At the PET-OMAD-S (machine-learned potential) level, SnPbMg2Te4 in No. 10 shows a K_0 of 45 GPa.

At the MACE-MPA-0 (machine-learned potential) level, Pd2Co3 in No. 187 shows a K_0 of 179 GPa.

At the r²SCAN level, Hf2S in No. 164 shows a K_0 of 139 GPa.

According to PBEsol, Ru2CoAg in P3m1 has a K_0 of 223 GPa.

According to SevenNet-l3i5 (machine-learned potential), Fe6Co5Ni in P-3m1 has a K_0 of 263 GPa.

At the EAM (force field) level, AlCuNi2 in No. 119 shows a K_0 of 78 GPa.

According to PBEsol, ZnPd2LaMg in No. 119 has a K_0 of 87 GPa.

At the PET-OMat-S (machine-learned potential) level, InCd2CuS4 in No. 121 shows a K_0 of 58 GPa.